Within r2SCAN+rVV10, RuCp2 adsorbed on fluorinated monoclinic HfO2(-111), with 18.3 F per nm² (undissociated, 0.76 molecules/nm²) (remark: the surface is metastable, as it has a lower form) is found to have a shortest nonbonded distance from C of the adsorbed species to Hf of the substrate surface of 3.66 Å.